With r2SCAN meta-GGA, we obtain for In₃Al₂P₄N (space group Imm2) (remark: without LO-TO splitting) a highest-frequency Γ mode without LO–TO splitting of 480 cm^-1.